Simulation summary

| formula | symmetry | case | functional | volume [Å³ per atom] |
|---|---|---|---|---|
| hexagonal Lu3NiGa5 | P-62m | +1% uniaxial strain along [0001] | MS2 | 17.7 |